Task: estimate the ωB97X-D3(BJ) result for gaseous TiCpCl3⁺ (doublet, cation of: trichloro(cyclopentadienyl)titanium).
Answer: ∠(Cl–Ti–Cp)_min 106 deg and largest Cl–Ti–Cp(centroid) angle 115 deg